Q: What does r²SCAN give for intermetallic FeCo₆ (R3̄, rhombohedral)?
A: The maximum local moment m_max is 2.88 μ_B, the magnetisation μ_0M is 2.07 T, the Fermi-level spin polarization magnitude is 65 % and the FM stabilisation energy against the most favourable competing order is 177 meV per magnetic atom.

As measured, V (Im-3m) has a mean surface energy of 2.5 J/m² (bcc).
Task: estimate the r²SCAN result for vanadium (Im3̄m, cubic).
Answer: weighted surface energy γ̄ (Wulff shape) 2.697 J/m2, equilibrium crystal shape (ECS) flatness 1, crystal elongation from the Wulff construction 1, particle sphericity from the Wulff construction 0.97 and ΔE_f (5 nm particle) 0.275 eV atom⁻¹

Task: estimate the r²SCAN result for platinum tungsten sulfide (Pt₃₁WS₃₂) (Imm2, orthorhombic).
Answer: E_form -0.5 eV atom⁻¹

Q: What does r2SCAN+rVV10 give for scandium titanium oxide (Sc₃TiO) (Pm3̄m, cubic)?
A: The bulk modulus K is 97 GPa.